{"formula": "amorphous In-Ga-Zn oxide (In:Ga:Zn = 3:1:2)", "case": "Zn atom (bonded to 5 O; to 4 O without the defect; 3.56 Å from the defect) at an O vacancy holding two H (charge 0; as two H on metals; the missing O was bonded to 1 In, 1 Ga and 2 Zn; nearest metals Zn at 1.9 Å, Ga at 1.9 Å, Zn at 2.2 Å, In at 2.8 Å and Ga at 3.4 Å)", "xc": "r2SCAN", "remark": "such values missed their lab check; a learned potential made the glass; the sign means little, as η is near 1", "⁶⁷Zn quadrupole coupling C_Q (eQV_zz/h) [MHz]": -16.7, "electric-field-gradient (EFG) asymmetry η": 0.96}
{"formula": "gaseous Si3Cl8⁻", "case": "doublet, anion of: octachlorotrisilane", "xc": "ωB97X-D3(BJ)", "ZPE [eV]": 0.428}
{"formula": "A-lanthanum oxide", "case": "point defect Cr(La)", "xc": "DD-RSH-CAM", "remark": "this method missed its lab check", "highest thermodynamically stable charge state [e]": 3, "q_min (lowest stable charge state) [e]": -3}
{"formula": "the reaction MoHCp(CO)3* + H* → MoH(CO)3* + CpH* on Mo(110)", "xc": "optB88-vdW//rev-vdW-DF2", "remark": "the same calculation in rev-vdW-DF2 missed its lab check; only an estimate, as no saddle converged; further bonds break past the saddle", "energy barrier measured from the isolated adsorbed reactants [eV]": 3.48}
{"formula": "low-density a-InGaZnO4 (ρ = 5.53 g/cm³)", "case": "Ga atom (with a share of the trapped electrons; neighbours O at 1.84, 1.92 and 1.92 Å; nearest metal Zn at 2.51 Å; 1.67 Å from the defect) at an O vacancy (charge 0; the missing O was bonded to 1 In, 2 Ga and 1 Zn; nearest metals Ga at 1.7 Å, Zn at 1.8 Å, In at 2.4 Å, Ga at 2.5 Å and Ga at 3.4 Å)", "xc": "LAK on r2SCAN geometries", "remark": "such values missed their lab check; a learned potential made the glass", "⁷¹Ga quadrupolar coupling constant C_Q [MHz]": 25.9, "electric-field-gradient (EFG) asymmetry η": 0.54}
{"formula": "an adlayer of OH on Co/Si-terminated CoSi(100)", "case": "1.17 nm² cell", "xc": "RPBE//rev-vdW-DF2", "remark": "not checked against measurements; the surface itself rearranges; at best metastable in rev-vdW-DF2; lies above a mixture of thinner and denser layers in rev-vdW-DF2", "adlayer formation energy per adsorbate at 10.2/nm², with gaseous H2O and H2 as reference states [eV]": -0.13}
{"formula": "bare amorphous HfO2", "case": "reaction MoCl5 → MoCl4* + Cl* at a full inhibitor layer of aniline (bound by aniline → C6H6N* + H*; 1.7 per nm²), less one molecule per cell,, 1.19 nm² cell, gas at 10 Pa", "xc": "transition-state theory on optB88-vdW//r2SCAN+rVV10", "remark": "not checked against measurements; its electronic state is in doubt; one patch of a glass that a learned potential made; the product can fall back, so it assumes a further step that takes 1 s; the reference layer relaxed to a lower form; with estimated vibrations", "log10 of the net rate per site in s⁻¹ at 250 °C, ignoring competing reactions": -0.4, "log10 of the net rate per site in s⁻¹ at 400 °C, ignoring competing reactions": -0.3, "log10 of the net rate per site in s⁻¹ at 550 °C, ignoring competing reactions": -0.2}
{"formula": "am-SiO2 with a surface OH concentration of 4.1 per nm²", "case": "intact adsorbed Ti(OMe)4, adsorbed at a surface density of 0.69 × 10¹⁴ per cm²", "xc": "r2SCAN on r2SCAN+rVV10 geometries", "remark": "one small patch, and a learned potential made the glass; the surface is metastable, as it has a lower form", "vacuum-level shift upon adsorption (vs. the adsorbate-free surface) [eV]": -0.77}